Si0.5Ge0.5(100)-(2×1):H, one H per dimer atom, with an added O areal density of 1.6 nm⁻², recoil ejection of SiO2 from the surface, kick along the outward normal to the group SiO2 as a whole with ligands that it shared with its neighbours, which has 1 Si-Si, 1 Si-Ge and 2 O-Si bonds to the surface and whose Si lies 2.70 Å below the highest atom, 1.22 nm² cell at 0 K; r2SCAN (remark: not checked against measurements); rigid separation energy of neutral SiO2 from the surface (no atoms relaxed) 11.62 eV
H-terminated Si(110) (one H per surface Si) after addition of 4.8 HCl per nm², recoil ejection of H from the surface, 1.25 nm² slab at 0 K, H launched along the outward normal from 0.81 Å below the top atom, 1 bond to substrate Si; RPBE on r²SCAN geometries (remark: the same calculation in r2SCAN missed its lab check on differences between elements' cohesive energies); single-point removal energy of neutral H with no geometry optimization 3.64 eV
chlorinated m-HfO2(-111) with 2.3 on-top Cl and 6.9 bridge-site Cl per nm², recoil ejection of Cl from the surface, Cl recoil at polar 50° from the outward normal, random open azimuth, Cl outermost with 1 Cl-Hf bond to the surface, 1.31 nm² slab cell, 0 K; r²SCAN+rVV10 on r²SCAN geometries (remark: not checked against measurements); single-point removal energy of neutral Cl with no geometry optimization 5.44 eV
surface obtained by adding 14.5 Cl atoms per nm² to bare Al(111), recoil ejection of AlCl from the surface, kick along the outward normal to the group fragment of 1 Al and 1 Cl as a whole with ligands that it shared with its neighbours, which has 8 Al-Al and 1 Cl-Al bonds to the surface and whose Al lies 5.68 Å below the highest atom, 0.83 nm² cell at 0 K; PBEsol on r²SCAN geometries (remark: the same calculation in r2SCAN missed its lab check on differences between elements' cohesive energies); frozen-atom removal energy (to take neutral fragment of 1 Al and 1 Cl far away with every atom frozen) 4.92 eV
surface obtained by adding 1.2 N atoms per nm² to bare Mo(110), recoil ejection of N from the surface, primary knock-on atom N in the topmost position, 4 N–Mo bonds to the slab, directed along the normal toward vacuum, 0.84 nm² cell, 0 K; r²SCAN+rVV10 on r²SCAN geometries (remark: the same calculation in r2SCAN missed its lab check on differences between elements' cohesive energies); single-point removal energy of neutral N with no geometry optimization 6.70 eV
MgO(100) after 2.8 per nm² O-to-2 F replacements on the bare surface, recoil ejection of Mg from the surface, primary knock-on atom Mg in the topmost position, 4 Mg–F bonds to the slab, directed along the normal toward vacuum, 1.41 nm² cell, 0 K; RPBE on r²SCAN geometries (remark: not checked against measurements); single-point removal energy of neutral Mg with no geometry optimization 12.11 eV
initially bare α-quartz SiO2(0001), closed by siloxane bridges, then modified (added HF: 0.7 per nm²), recoil ejection of SiF from the surface, kick along the outward normal to the group SiF as a whole, which has 3 Si-O bonds to the surface and whose Si lies 1.52 Å below the highest atom, 1.44 nm² cell at 0 K; r²SCAN+rVV10 on r²SCAN geometries (remark: not checked against measurements); rigid separation energy of neutral SiF from the surface (no atoms relaxed) 16.15 eV
initially clean Ge(100)-p(2×2) (asymmetric dimers) with 0.8 HBr/nm² added, recoil ejection of Br from the surface, bromine at the very top of the slab, attached through 1 Br–Ge bond, recoiling perpendicularly outward, 0 K, 1.28 nm² cell; PBEsol on r²SCAN geometries (remark: the same calculation in r2SCAN missed its lab check on differences between elements' cohesive energies); single-point removal energy of neutral Br with no geometry optimization 3.47 eV
surface obtained by adding 13.7 N atoms per nm² to bare Cu(111), recoil ejection of N from the surface, primary knock-on atom N in the topmost position, 4 N–Cu bonds to the slab, directed along the normal toward vacuum, 0.66 nm² cell, 0 K; PBEsol on r²SCAN geometries (remark: the same calculation in r2SCAN missed its lab check on differences between elements' cohesive energies); single-point removal energy of neutral N with no geometry optimization 6.47 eV